First-principles data

r2SCAN on r2SCAN+rVV10 geometries gives a Si atom (bonded to 3 C and N) of intact adsorbed SiMe3(NMe2) on adsorbate-free β-Ga2O3(010) (surface coverage 0.73 nm⁻²) (remark: the surface is metastable, as it has a lower form) a Bader atomic charge q(Si) in the electronic ground state of 2.82 e, a Q_Bader of Si (final state, incl. core-hole charge) of 1.98 e and an adsorbate Bader electron gain in the core-hole state (overstates charge transfer) of 0.13.
r²SCAN gives Si_La-Sr_La in A-type La2O3 (charge 0, atom: Si with 4 O at 1.65 to 1.67 Å, part of the defect) a ground-state q_Bader(Si) of 3.15 e.
r²SCAN gives B on C's site next to P on C's site in 4H-SiC [P63mc] (4H polytype, charge 0, on the C site with 4 Si at 1.89 Å and the C site with 4 Si at 1.88 to 1.90 Å) a Bader partial charge q on one silicon atom lying 1.3 Å from the defect center of 2.49 e, a q_Bader(Si) averaged over 2 atoms 2.5 Å from the defect center of 2.56 e, a q_Bader(Si) averaged over 2 atoms 2.6 Å from the defect center of 2.68 e, a Bader partial charge q on one silicon atom lying 3.3 Å from the defect center of 2.57 e, a Bader partial charge q on one carbon atom lying 3.5 Å from the defect center of -2.74 e and a Bader partial charge q on one silicon atom lying 3.5 Å from the defect center of 2.66 e.
r2SCAN on r2SCAN+rVV10 geometries gives a surface Si atom (bonded to 3 Si, and to Si of the adsorbate; 1.5 Å below the adsorbate-free surface's top heavy atom) beside reacted SiCl2 (turned into Cl2HOSi (with OH from the slab, on Si)) on Si(100)-(2×1), with one OH and one H on each dimer, and every OH on the same side of the row (coverage 0.85 per nm²) (remark: the surface is metastable, as it has a lower form; other products may be lower) a Bader atomic charge q(Si) in the electronic ground state of 0.09 e and a Q_Bader of Si (final state, incl. core-hole charge) of -1.49 e.
r²SCAN gives Si_Y-V_O in cubic Y2O3 (charge -3, on the Y site with 6 O at 2.25 to 2.33 Å, atom: Si with 1 O at 1.77 Å and 4 Y at 2.82 to 2.99 Å, part of the defect) a ground-state q_Bader(Si) of -0.74 e.
r²SCAN predicts that Si on Ti's site in RuTi [Pm-3m] has a net Bader charge of silicon of 0.15 e, a magnetic moment on the Si atom of 0 μ_B, a defect relaxation volume of -4.6 Å³, a d_min(Si-Ru) of 2.63 Å and a d_min(Si-Ti) of 3.02 Å.
r²SCAN predicts that Bi_Hf in zircon-type HfSiO4 (charge +1, atom: Si with 4 O at 1.61 to 1.64 Å, 3.0 Å from the defect) has a ground-state q_Bader(Si) of 3.18 e and a defect-induced change in the Bader charge on silicon of -0.01 e.
r²SCAN predicts that O on P's site next to Si on Ga's site in zinc-blende GaP [F-43m] (charge 0, atom: Si with 1 O at 1.62 Å and 3 P at 2.26 to 2.37 Å, part of the defect) has a ground-state q_Bader(Si) of 2.35 e.
r2SCAN on r2SCAN+rVV10 geometries gives a Si atom (in HISi; bonded to H and I, and to 2 O of the surface) of reacted SiH2I2 (split into H3IO2Si (with H2O2 from the slab, with no bond to the surface), H (on Ge) and I (on Ge)) on Ge(100)-(2×1) with every dimer capped by one OH and one H, the OH groups aligned on one side of the row (surface coverage 0.78 nm⁻²) (remark: other products may be lower) a Bader atomic charge q(Si) in the electronic ground state of 2.83 e, a Q_Bader of Si (final state, incl. core-hole charge) of 2.32 e and an adsorbate Bader electron gain in the core-hole state (overstates charge transfer) of 0.43.
r²SCAN gives cleavage fracture on a (10-10) plane decorated with Si_N substitutional defects in hexagonal AlN [P6_3mc] (WZ structure, 1 Si per 4 primitive 2D cells (1.62 per nm²), cell charge q = 0, cut where the layer spacing is 1.79 Å, Al and N outermost on each face, Si on the cleaved face after relaxation) a net Bader charge of silicon of -1.82 e, a d_min(Si-Al) of 2.39 Å, a height of silicon relative to the outermost substrate atom of 1.14 Å and a magnetic moment on the Si atom of 0.22 μ_B.
r2SCAN on r2SCAN+rVV10 geometries gives a Si atom (in C3H9Si; bonded to 3 C, and to O of the surface) of reacted SiMe3Cl (split into C3H10OSi (with OH from the slab, with no bond to the surface) and Cl (on Ga)) on GaN(10-10) with coadsorbed OH and H, one on each first-layer Ga and N atom, respectively (surface coverage 1.01 nm⁻²) (remark: other products may be lower) a Bader atomic charge q(Si) in the electronic ground state of 2.90 e, a Q_Bader of Si (final state, incl. core-hole charge) of 2.23 e and an adsorbate Bader electron gain in the core-hole state (overstates charge transfer) of 0.24.
r2SCAN on r2SCAN+rVV10 geometries gives a Si atom (in Cl2HSi; bonded to H and 2 Cl, and to Al of the surface) of reacted SiHCl3 (split into Cl2HSi (on Al) and Cl (on Al)) on bare Al(111) (coverage 0.91 per nm²) (remark: other products may be lower) a Bader atomic charge q(Si) in the electronic ground state of 1.43 e, a Q_Bader of Si (final state, incl. core-hole charge) of 0.97 e and an adsorbate Bader electron gain in the core-hole state (overstates charge transfer) of 0.64.
r2SCAN on r2SCAN+rVV10 geometries predicts that a surface Si atom (bonded to O and 2 C, and to N of the adsorbate; 1.5 Å below the adsorbate-free surface's top heavy atom) beside reacted NH (turned into CH4N (with CH3 from the slab, on Si)) on (101)-oriented α-cristobalite SiO2 with surface concentrations of 2.4 × 10¹⁴ OSi(CH3)3/cm² and 2.4 × 10¹⁴ OH/cm² (surface coverage 0.61 nm⁻²) (remark: one of several forms of this termination; other products may be lower) has a Bader atomic charge q(Si) in the electronic ground state of 2.98 e and a Q_Bader of Si (final state, incl. core-hole charge) of 2.48 e.
r2SCAN on r2SCAN+rVV10 geometries gives a Si atom (bonded to Ti of the surface) of intact adsorbed SiI4 on bare TiN (100) substrate (surface coverage 0.86 nm⁻²) (remark: partly dissociated, with a bond stretched by over 18%; at best metastable, as a reacted form is lower) a Bader atomic charge q(Si) in the electronic ground state of 0.41 e, a Q_Bader of Si (final state, incl. core-hole charge) of 0.00 e and an adsorbate Bader electron gain in the core-hole state (overstates charge transfer) of 1.05.
r²SCAN predicts that diffusion of interstitial Si in tetragonal Nb4N3 [I4/mmm] has a QB(Si, TS) from Bader charge analysis of -0.37 e, a μ(Si) at the transition state of 0 μ_B, a saddle-point relaxation volume of 16.7 Å³, a minimum Si-Nb distance at the transition state of 2.19 Å and a minimum Si-N distance at the transition state of 2.79 Å.
r2SCAN on r2SCAN+rVV10 geometries gives a Si atom (in H5Si2; bonded to 3 H and Si) of reacted Si2H6 (split into H5Si2 (on Hf and O) and H (on Hf)) on bare monoclinic HfO2(001) (coverage 0.95 per nm²) (remark: the surface is metastable, as it has a lower form; other products may be lower) a Bader atomic charge q(Si) in the electronic ground state of 2.31 e, a Q_Bader of Si (final state, incl. core-hole charge) of 0.84 e and an adsorbate Bader electron gain in the core-hole state (overstates charge transfer) of 0.16.
r2SCAN on r2SCAN+rVV10 geometries predicts that a Si atom (in C6H18N3Si; bonded to H and 3 N, and to N of the surface) of reacted SiH(NMe2)3 (split into C6H18N3Si (on N and Si) and H (on N)) on adsorbate-free β-Si3N4(0001) (surface coverage 0.67 nm⁻²) (remark: the surface is metastable, as it has a lower form; other products may be lower) has a Bader atomic charge q(Si) in the electronic ground state of 2.91 e, a Q_Bader of Si (final state, incl. core-hole charge) of 2.45 e and an adsorbate Bader electron gain in the core-hole state (overstates charge transfer) of 0.44.
r²SCAN gives orthorhombic PtSi [Pnma] (MnP-type, b < a < c) a Bader charge of Si on the site beside 6 Pt and 2 Si of 1.19 e and a Bader charge of Pt on the site beside 6 Si and 4 Pt of -1.19 e.
r2SCAN on r2SCAN+rVV10 geometries gives a Si atom (in Cl5Si2; bonded to 3 Cl and Si) of the adsorbed product of the step O-H* + Si2Cl6 → O-Si(SiCl3)Cl2* + HCl (SiCl3 = trichlorosilyl) on OH-terminated amorphous Al2O3 (7.2 OH nm⁻²) (surface coverage 0.90 nm⁻²) (remark: one small patch, and a learned potential made the glass; the surface is metastable, as it has a lower form; the product may have lower forms) a Bader atomic charge q(Si) in the electronic ground state of 1.97 e, a Q_Bader of Si (final state, incl. core-hole charge) of 1.36 e and an adsorbate Bader electron gain in the core-hole state (overstates charge transfer) of 0.10.